DFT results

Ba1 Ir2 Sn2 (space group P2₁/c, No. 14) by DFT (r2SCAN) -> mass density 9.85 g/cm^3, cohesive energy of the solid 5.04 eV/atom, DOS at the Fermi level 0.417 per eV per atom
Sb1 Sn3 Te2 (space group Immm, No. 71) by r²SCAN+rVV10 -> bulk modulus B0 50 GPa
Cd1 Cu1 Te2 Tl1 (space group Pnma, No. 62), temperature: 300 by Boltzmann equation in r²SCAN -> mean ratio of phonon line width to phonon frequency at 300 K (DFT-BTE, r2SCAN) 18.78 %
La2YMg2 (space group I4/mmm), (105) surface by DFT (r2SCAN) -> work function 3.28 eV